Calculated properties

With DFT (PBEsol), we obtain for the (001) surface of MgNb2S4 [Pnnm] (5.0 Å film) a computed band gap of 0.00 eV. With DFT (PBEsol), we obtain for NbZrCGe (11-20) [P-3m1] (8.1 Å film) a work function of 3.59 eV.